{"compound": "gas-phase oxidative addition Rh(hfac)(CO)2 + H2 → RhH2(hfac)(CO)2", "system": "hfac: hexafluoroacetylacetonate", "method": "ωB97X-D3(BJ)", "partial charge on the product's rhodium atom (Hirshfeld scheme) [e]": 0.33}